Formula  Space group  System  Functional  Workfunction [eV]
orthorhombic NiYbC2(010)  Amm2  4.5 Å thick film  GGA-PBEsol  3.9
AlCa2F8  -  slab cut parallel to the (100) plane, film thickness ~13 Å, plane indexed on the ordered lattice, Mg replacing the outermost Ca atoms  r2SCAN meta-GGA  9.0
tetragonal Zn4PtHf5(101)  P4/mmm  12.9 Å thick film  r2SCAN+D3(BJ)-ATM+SOC  4.1
tetragonal ZrYGe(001)  I4/mmm  7.9 Å thick film  HSE12s  2.8